Crystal	Case	Functional	Remark	Segregation energy relative to the same defect in bulk WSi₂ (negative = favourable) [eV]
diffusion of the interstitial N along the coincidence interface of tetragonal WSi2(110) with Ti-terminated TiN(111)	matched at 4:9 surface cells, rotated by 0.2°, TiN strained by 1.2% and 0.4%	r²SCAN	this method missed its lab check; an idealized interface	-3.89